{"compound": "K2Ta2SeS3", "space_group": "P3m1", "method": "r2SCAN+rVV10+SOC", "remark": "doubtful", "hole effective mass (harmonic mean over directions) [m₀]": 0.474}
{"compound": "La6P2Se3S", "space_group": "C2", "method": "HSE06 hybrid DFT", "atomic volume [A^3/atom]": 27.4}
{"compound": "Pt2AgAu5", "space_group": "I4/mmm", "method": "EAM (force field)", "wavenumber of the lowest-lying optical phonon at the Brillouin zone centre (negative if imaginary) [cm-1]": 48.75}
{"compound": "Mg6La4CuAg", "space_group": "Fmm2", "method": "PET-OMAD-S (machine-learned potential)", "heat of formation [eV/atom]": -0.12}
{"compound": "WRh5", "space_group": "P-62m", "method": "DFT (PBEsol)", "elastic modulus C33 [GPa]": 573.5, "elastic modulus C44 [GPa]": 115.2, "orientationally averaged unscreened plasma frequency [eV]": 5.163, "intraband plasma frequency ωp (E ∥ ab) [eV]": 4.617, "ħω_p,c [eV]": 6.109, "⟨ρλ⟩ (orientational average) [10⁻¹⁶ Ω m²]": 7.742}
{"compound": "LaYO3", "space_group": "P63/mmc", "method": "SevenNet-0+D3(BJ) (machine-learned potential)", "heat of formation [eV/atom]": -3.58}
{"compound": "NiO", "space_group": "R-3m", "system": "-2.25% [11-20] uniaxial strain", "method": "rigid-ion Morse (force field)", "maximum zone-centre vibrational frequency of the computational cell [cm-1]": 731.9, "ΔE vs. the undeformed cell [meV/atom]": 4.488, "stress along the uniaxial loading direction (positive for tension) [GPa]": -7.006}
{"compound": "La4N2S3", "space_group": "C2/c", "method": "DD-PBE0", "calculated electronic band gap [eV]": 2.73}